DFT (PBE) predicts that LiYPtPb in F-43m has a net spin moment of 0.00 μB/atom.

r2SCAN meta-GGA gives the tungsten iron boride W3FeB4 in #25 a modulus of rigidity of 198 GPa and a Young's modulus of elasticity of 493 GPa.